Q: What does DFT-PBEsol give for LiBaSb in P-6m2 (on the lattice of LiBaAs)?
A: The average nearest-neighbor distance is 2.869 Å and the ⟨d$_{NN}$⟩ (Sb site, 3-fold coordination) is 2.587 Å.

Task: estimate the DFT (r2SCAN) result for CdPb$_{4}$S$_{5}$ in No. 71 (fixed MgPb$_{4}$S$_{5}$ cell).
Answer: average nearest-neighbor distance 2.838 Å and ⟨d$_{NN}$⟩ (Cd site, 6-fold coordination) 2.801 Å